MS1 gives hexagonal MgIn$_2$P$_2$ [P6$_3$/mmc, hexagonal] a calculated band gap of 0.00 eV.

HSE gives tetragonal HfPd$_9$Ga$_2$ [P4/mmm, tetragonal] a calculated band gap of 0.00 eV.